DFT results

Q: What does r2SCAN+rVV10 give for Na$_{2}$AgVSe$_{4}$ [I$\bar{4}$2m, no. 121] (spin-paired calculation)?
A: The theoretical density is 4.76 g/cc and the cohesive energy (E$_{coh}$) is 3.47 eV/atom.